DFT results

HSE06 run on La4SbP2Te (P2/m, no. 10) (remark: without LO-TO splitting) finished: highest zone-center phonon frequency = 250 cm⁻¹
r2SCAN run on Ti5WMn4 (P4/mmm), at 16 GPa finished: volume = 12.6 Å³ per atom
PET-OMat-S (machine-learned potential) run on RuRh2Al3 (P4/mmm, no. 123) finished: bulk modulus = 191 GPa
r2SCAN run on Mg2Cd3ZnO6 (P2/m, no. 10) finished: lattice constant a = 5.595 Å, lattice constant b = 3.188 Å, lattice constant c = 8.008 Å, density = 6.364 g/cm³, mean distance to the nearest neighbour = 2.106 Å, β of the conventional cell = 90.89 °
vdW-DF3-opt2 run on AlGeS3 (P-31m, no. 162) finished: volume = 20.2 Å³ per atom
r2SCAN run on TiMoTaO6 (P-31c, no. 163) finished: mean electron effective mass = 0.80 electron masses
PBEsol run on Cr13CoIr2 (P4/mmm, no. 123) (remark: doubtful) finished: density of states within about 0.4 eV of the Fermi level = 0.962 states/eV per atom, spin polarisation near the Fermi level = 21.62 %, shear modulus (Hill average) = 126.6 GPa, Young's modulus (Hill average) = 322.8 GPa, elastic constant C11 = 380.1 GPa, elastic constant C12 = 178.3 GPa
OFR2 run on TaPd (P4/nmm, no. 129), -1.5% biaxial strain in the (001) plane finished: density of states within about 0.2 eV of the Fermi level = 0.533 states/eV per atom, mean Fermi velocity = 4.570 10⁵ m/s, energy relative to the unstrained cell = 7.470 meV/atom, mean in-plane stress, positive in tension = -4.639 GPa
r2SCAN+SOC run on ZrTiVN4 (Cmc21, no. 36) finished: volume = 10.1 Å³ per atom
r2SCAN run on CoPtNiSi3 (Pmm2), +0.5% biaxial strain in the (100) plane finished: lattice constant a = 3.693 Å, lattice constant b = 3.815 Å, lattice constant c = 5.757 Å, density = 8.127 g/cm³, mean distance to the nearest neighbour = 2.321 Å, shortest distance from Ni to its first shell of neighbours = 2.273 Å
BEEF-vdW run on Au2AgSn (R3m, no. 160) finished: volume = 23.0 Å³ per atom
BEEF-vdW run on Mo3TaC2N2 (R-3m) finished: density of states within about 0.2 eV of the Fermi level = 0.561 states/eV per atom
PBEsol+D3 run on wurtzite GaP (P63mc) finished: hole mass (harmonic mean over directions) = 0.255 m_e [experiment: GaP (F-43m): hole mass = 0.67 m_e (300 K)]
optPBE-vdW run on Ni2SiSe4 (Fd-3m, no. 227) finished: volume = 19.7 Å³ per atom
vdW-DF3-opt2 run on ScAgCr2O8 (I-4m2, no. 119) finished: theoretical smallest direct gap = 0.952 eV
r2SCAN run on AgSnZnMnSe4 (C2, no. 5), spins 120° spiral finished: theoretical band gap = 0.00 eV
PBEsol run on SrLaVO4 (I4mm) finished: net magnetic moment = 0.26 μB per atom
LDA run on SrBi2SnO6 (R3) (remark: doubtful: the cells may differ in a second way, such as a distortion that only some of them made, so their differences needn't come from the stated change) finished: theoretical band gap = 2.91 eV
PET-OMat-S (machine-learned potential) run on NbRu2Al3 (P4/mmm, no. 123), +2.25% shear strain between [001] and [100] finished: energy relative to the unstrained cell = 2.475 meV/atom, shear stress = 2.413 GPa
PBEsol run on Au6In5 (C2/m, no. 12) finished: density of states within about 0.4 eV of the Fermi level = 0.327 states/eV per atom
GFN1-xTB (tight binding) run on SnPb4Se5 (R-3m, no. 166), +2.4% uniaxial strain along [1-100] finished: volume = 25.3 Å³ per atom
PBEsol run on Ag8Ni (I4/mmm, no. 139) finished: elastic constant C33 = 152.8 GPa, elastic constant C44 = 61.57 GPa, Poisson's ratio (Hill average) = 0.362, longitudinal speed of sound in a polycrystal = 4.091 km/s, transverse speed of sound in a polycrystal = 1.904 km/s, elastic Debye temperature = 253.7 K
MN15-L run on HfPt2S6 (P-31m, no. 162) finished: hole mass (harmonic mean over directions) = 0.741 m_e
r2SCAN run on Sc2PbZrO6 (R3, no. 146) finished: onset of strong absorption (10 per μm) = 4.086 eV, reflectance at 589 nm = 16.09 %, refractive index at 589 nm = 2.340, extinction coefficient at 589 nm = 0.000, refractive index at 193 nm = 2.805, extinction coefficient at 193 nm = 1.616